First-principles data

- orthorhombic Cu$_5$Ga$_6$ (space group #71): r2SCAN meta-GGA avg. Bader charge (Cu) -0.17 e, avg. Bader charge (Ga) 0.14 e
- monoclinic ZnFeVO$_4$ (space group #12): r²SCAN+U avg. Bader charge (Zn) 1.35 e, avg. Bader charge (Fe) 1.89 e, avg. Bader charge (V) 1.96 e, avg. Bader charge (O) -1.30 e